| Crystal | Symmetry | Case | Theory | Remark | Principal component of A(¹⁷O) with the smallest absolute value [MHz] | Principal component of A(¹⁷O) with the second-largest magnitude [MHz] | Principal component of A(¹⁷O) with the largest absolute value [MHz] | Core-polarization contribution to the ¹⁷O isotropic hyperfine coupling constant [MHz] |
|---|---|---|---|---|---|---|---|---|
| alpha-Al2O3 | No. 167 | O_i-Cl_O pair, charge 0, spin 1/2, about C1 symmetry, nucleus: O with 4 Al at 1.78 to 2.03 Å, 2.2 Å from the atom with the most spin | HSE06 | this charge is never the stable one | -17.5 | -17.5 | -35.6 | 4.38 |